* gold (Au) in No. 229, (111) face, 5.6 Å thick: GGA-PBE (remark: doubtful: it includes the strain energy of another functional's geometry) surface energy 0.86 J/m2; vs lab value: Au (fcc, Fm-3m): mean surface energy 1.4 J/m² (solid surface tension)
* (100) MgZr₂TiBi₂ surface in No. 71, 4.2 Å thick: GGA-PBE surface energy 0.94 J/m2
* (112̄0) In₃P₂Sb surface in No. 156, 6.6 Å thick: HSE electron affinity 4.25 eV
* (001) Ta₃Ge₄Si₂ surface in No. 5, 20.0 Å thick: r²SCAN density of states within about 0.2 eV of the Fermi level 0.512 states/eV per atom
* SnPbTe₂ in No. 129, neutral Pb_Te (next to 5 Pb and 1 Sn), 32-atom supercell, referenced to the pure elements: PET-OMat-S (machine-learned potential) defect formation energy 1.90 eV
* SnSiGe2 in R3m, (11-20) surface, 8.3 Å film, hydrogen-capped: GGA-PBE surface energy relative to the bulk and H2 molecules 0.236 J/m²
* WSTe in No. 187, Bi_Te, sublattice concentration 1/8: PBE+D3(BJ) (remark: doubtful) substitution energy 1.17 eV
* GaScAl₂O₆ in No. 146, Sn_Sc, sublattice concentration 1/4: GGA-PBE net spin moment of the cell 1 μB, largest spin moment on one atom 0.698 μB
* Al5InP4As2 in Cm: GGA-PBE volume 22.6 Å³/atom
* ordered GeS₀.₅Se₀.₅ in No. 11, two-dimensional crystal, 2-layer: rev-vdW-DF2 mean distance to the nearest neighbour 2.481 Å, height between the outermost atoms 7.813 Å, mean spacing of the layers 5.257 Å
* TeSeO₆ in No. 5, two-dimensional crystal, 2-layer: LDA ionization energy 9.25 eV
* BiSb3S3Te3 in Cm: SevenNet-0+D3(BJ) (machine-learned potential) volume 27.9 Å³/atom
* hexagonal perovskite rubidium nickel trichloride: GGA-PBE calculated band gap 1.17 eV
* rutile hafnium(IV) oxide in No. 136, neutral v_Hf, 24-site supercell: GGA-PBEsol mean outward shift of the defect site's first shell of neighbours 0.214 Å, largest shift of a host atom 0.528 Å
* CsRbAgSbCl₆ in No. 216: GGA-PBEsol mean electron mass 0.35 m_e
* Mg₂CdZnO₄ in No. 99: GGA-PBE lattice constant a 3.129 Å, lattice constant c 9.013 Å
* (010) CoPd₂Ni₃ surface in No. 38, 5.6 Å thick: GGA-PBE mean distance to the nearest neighbour 2.455 Å, distance between the film's outermost nuclei 3.965 Å, shortest distance between two atoms 2.352 Å
* In₂GaAs₂Sb in No. 164, neutral v_Sb, -0.8% biaxial epitaxial strain on (0001) (ordered-phase indexing), 24-atom simulation cell: r²SCAN density of states within about 0.4 eV of the Fermi level 0.389 states/eV per atom
* InGa3Al2N6 in P3m1, Mn substituting for Al (site 2 of 2), 1 in 6: LDA calculated widest gap near the Fermi level 0.313 eV, calculated gap between filled and empty levels 0.110 eV
* Hf2Zr2TiN5 in R3m, Sn substituting for Hf (site 2 of 2), 1 in 8: GGA-PBEsol density of states within about 0.4 eV of the Fermi level 0.340 states/eV per atom
* W3MoO12 in P4, V substituting for W (site 1 of 3), 1 in 6: r²SCAN (remark: doubtful) net spin moment of the cell 0.987 μB
* BeZnO2 in P3m1, neutral Zn vacancy, 36-atom cell: HSEsol calculated widest gap near the Fermi level 2.995 eV, calculated gap between filled and empty levels 0.431 eV, net spin moment of the cell 2 μB, largest spin moment on one atom 0.473 μB
* TaTiSe4 in P-6m2, neutral Ti interstitial, 24-atom cell, from the pure elements: optB88-vdW (remark: doubtful: it includes the strain energy of another functional's geometry) defect formation energy -1.93 eV
* Sn₃ZnO₄ in No. 25, two-dimensional crystal, 2-layer: r²SCAN calculated band gap 1.33 eV
* 2H-AgCoO2 in P63/mmc, (11-20) surface, 7.1 Å film: GGA-PBEsol surface energy 1.56 J/m2
* ZrNbC₂ in No. 166, neutral v_Nb, 28-atom supercell, referenced to the pure elements: r²SCAN (remark: doubtful: it includes the strain energy of another functional's geometry) defect formation energy 6.36 eV
* AuAg3, (0001) film, about 7 Å thick, with In for the outermost Ag: GGA-PBE (remark: doubtful) density of states within about 0.2 eV of the Fermi level 0.420 states/eV per atom
* CuScAsCl in R3m, sheet, 2 layers: PBE+D3(BJ) (remark: doubtful) work function 3.69 eV
* β-gallium sesquioxide in No. 12: PW91 (remark: doubtful: it includes the strain energy of another functional's geometry) energy of formation -1.80 eV/atom; vs lab value: formation enthalpy -1083.5 kJ/mol (298 K)
* PtZnO₂ in No. 129: GGA-PBE calculated band gap 0.72 eV
* Co2Pd in Immm, (100) surface, 6.5 Å film: SevenNet-0 (machine-learned potential) surface energy 2.23 J/m2
* Mn3Pd2Au in Cmmm, (010) surface, 12.0 Å film: GGA-PBE (remark: doubtful: it includes the strain energy of another functional's geometry) surface energy 1.53 J/m2